Simulation summary

At the GGA-PBE level, TiMo2NiGe8 (space group Pm) shows a mean separation ⟨d⟩ between molybdenum and its 9 closest neighbors of 2.681 Å.